First-principles data

We ran transition-state theory on optB88-vdW//r²SCAN+rVV10 (no better than guessing on published processes) on the initial uptake of Si2H6 with no inhibitor on bare Ge(100) in the p(2×2) buckled-dimer reconstruction relative to OH-terminated amorphous SiO2 (4.1 groups/nm²) (precursor pressure at the surface 10 Pa) (remark: r2SCAN+rVV10 missed its lab check on sticking probabilities; first steps on ideal surfaces, not a film's selectivity; one patch of a glass that a learned potential made; the limits are for a further step that takes 1 s or no time; the slab has a lower form; this approach missed its lab check on selectivity; uptake on bare Ge is rough) and found that its lower limit of log₁₀[r_uptake(bare Ge)/r_uptake(SiO2)] at 400 °C is 3.8, its lower limit of log₁₀[r_uptake(bare Ge)/r_uptake(SiO2)] at 500 °C is 3.1, its lower limit of log₁₀[r_uptake(bare Ge)/r_uptake(SiO2)] at 600 °C is 2.2, its upper limit on the base-10 logarithm of the ratio of precursor uptake rates on bare germanium versus SiO2 at 400 °C is 6.1, its upper limit on the base-10 logarithm of the ratio of precursor uptake rates on bare germanium versus SiO2 at 500 °C is 5.4 and its upper limit on the base-10 logarithm of the ratio of precursor uptake rates on bare germanium versus SiO2 at 600 °C is 4.8.